PBEsol predicts that a (1 0 0)-oriented Pt₈Ge surface in I4/mmm (film 12.4 angstroms in thickness) has an electronic density of states near the Fermi level (within about 0.2 eV) of 1.057 states/eV per atom.
PBEsol predicts that a tantalum-on-molybdenum substitution (TaMo) in ScHfMo₄ in F4̄3m (1-in-16 replacement) has an electronic density of states near the Fermi level (within about 0.4 eV) of 0.855 states/eV per atom.